DFT results

At the PBEsol+U+V level, Rb₂NiFeCl₆ [P4/mmm] (element: Ni) shows an average Hubbard interaction ⟨U⟩ by the linear-response (LR) method of 6.86 eV, an average metal–ligand intersite Hubbard V from linear response of 0.41 eV and a PBEsol+U+V d-orbital weight at the VBM of 1 %.